First-principles data

crystal & space group & system & method & remark & magnetic moment per atom [μ_B/atom] \\
\hline
Co$_{2}$F$_{2}$K$_{2}$O$_{3}$ & No. 8 & - & r2SCAN & - & 0.0 \\
Cl$_{2}$Na$_{3}$Sb$_{2}$V & No. 42 & - & PBE & - & 0.2 \\
GdIn$_{7}$Pt$_{2}$ & No. 139 & - & PBE+U & - & 0.7 \\
brunogeierite (Fe$_{2}$GeO$_{4}$) & - & at 12 GPa & r2SCAN & - & 1.1 \\
TiFe3Co2 & Cmmm & -2% biaxial strain in the (010) plane & PBE & doubtful & 1.5 \\
CrScSi$_{3}$ & No. 65 & - & PBE & - & 0.2 \\
Au$_{2}$CoCu & No. 12 & - & PBEsol & - & 0.4 \\
AsFeRe & No. 189 & - & PBEsol & - & 0.1 \\
cubic double perovskite CoO$_{6}$Pb$_{2}$Te & - & +3% biaxial strain in the (001) plane, other dimensions held & PBE & not the ground state & 0.3 \\
CIn$_{2}$SV & No. 187 & - & RPBE & - & 0.1 \\
Fe$_{4}$MnV & No. 187 & - & PBE & doubtful & 1.1 \\
CoFeO$_{2}$ & No. 156 & - & PBEsol & - & 1.7 \\